Calculated properties

At the DFT-r2SCAN level, In₅Ga₂Sb₃As₄ (space group R3m) ([0001] axis strained uniaxially by -3.6%) shows a lowest Γ-point phonon frequency excluding acoustic modes (imaginary reported as negative) of 22.70 cm⁻¹.

At the DFT-r2SCAN level, Li4AgCl5 (space group R-3m) shows a lowest Γ-point phonon frequency excluding acoustic modes (imaginary reported as negative) of 47.93 cm⁻¹, a mean high-frequency relative permittivity of 3.104, a long-wavelength refractive index n∞ averaged over polarisation directions of 1.762 and a birefringence n∥ − n⊥ relative to the optic axis of 0.000.

According to DFT-PBEsol, CoPt (space group R-3m) has a total magnetic moment per atom of 1.03 μB/atom. In the lab, CoPt (CuAu type, P4/mmm) shows a saturation moment per atom of 1 μB (0 K, ordered state).

At the AM05 level, TiV₂CN₂ (space group P3m1) shows a DOS near EF (about ±0.2 eV) of 0.818 states/eV per atom and a largest local magnetic moment (spin contribution) of 0.018 μ_B.

At the DFT-PBEsol level, BaSnSeTe (space group Pmm2) shows a lowest Γ-point phonon frequency excluding acoustic modes (imaginary reported as negative) of 19.50 cm⁻¹.

According to HISS, ScSn (space group Cmcm) has a DOS near EF (about ±0.2 eV) of 0.417 states/eV per atom and an average vF of 5.823 10⁵ m/s.

According to PET-OMAD-S (machine-learned potential), PtZnIn (space group F4̄3m) has a formation energy from the elements of -0.35 eV/atom.

At the HSE12 level, ordered BaTe₀.₇₅Se₀.₂₅ (space group Pm3̄m) shows a calculated minimum direct band gap of 2.659 eV.

According to r2SCAN+D3(BJ)+SOC, Hf2TaSn (space group Ama2) has a formation energy from the elements of -0.17 eV/atom.

According to DFT-HSE06, Rh₂Pd₃ (space group I4/mmm) (using the Rh₂Ni₃ cell parameters) (remark: doubtful: the cells may be in different spin or electronic states, so their differences needn't come from the stated change) has a DOS near EF (about ±0.2 eV) of 0.897 states/eV per atom.

According to DFT-HSE06, CsCl₂ (space group C2/m) (using the CsBr₂ cell parameters) has a lowest Γ-point phonon frequency excluding acoustic modes (imaginary reported as negative) of 24.92 cm⁻¹.

At the r2SCAN+D3(BJ) level, CuCl₃ (space group C2/m) ([001] axis strained uniaxially by -3.6%) shows an a-axis length of 5.961 angstrom, a lattice parameter b of 10.33 angstrom, a lattice constant c of 5.762 angstrom, a mass density of 3.325 g/cc, a mean NN distance of 2.324 angstrom and a minimum distance from Cu to its nearest neighbors of 2.321 angstrom.